Simulation summary

| crystal | space group | system | method | remark | result |
|---|---|---|---|---|---|
| ThHgTe2 | Fm-3m | - | r2SCAN+rVV10 | - | density 9.91 g/cm³; energy above competing phases 167 meV/atom; cohesive energy 3.89 eV/atom |
| Al3O5 | C2/m | - | DFT (r2SCAN) | - | calculated least direct gap 3.14 eV |
| NiV2O5 | Amm2 | - | r2SCAN+U | - | net moment 0.00 μB/atom |
| NbSnSrN3 | P-3m1 | - | DFT (r2SCAN) | - | volume 16.6 Å³/atom |
| MnSr2GeO6 | Fm-3m | - | hybrid DFT (HSE06) | - | calculated least direct gap 1.70 eV; calculated band gap with spin-orbit coupling 1.54 eV |
| Al3PtFe3Si | R3 | - | DFT (r2SCAN) | - | net moment 0.68 μB/atom |
| MoSbS4 | P-1 | non-spin-polarized | r2SCAN+rVV10 | - | density 4.27 g/cm³; cohesive energy 4.10 eV/atom |
| WMn3O6 | Pc | - | r2SCAN+U | - | bulk modulus 151 GPa |
| HfCuF2 | P-4 | - | DFT (r2SCAN) | the magnetic order is undecided | net moment 0.01 μB/atom |
| CuIn5S8 | F-43m | - | r2SCAN+rVV10 | - | energy of formation -0.75 eV/atom |
| GaRhMn | P3m1 | - | DFT (r2SCAN) | - | energy of formation -0.52 eV/atom |
| ordered Sn0.875Ge0.125O2 | Immm | - | DFT (r2SCAN) | - | density 6.84 g/cm³; energy above competing phases 20 meV/atom; cohesive energy 4.85 eV/atom |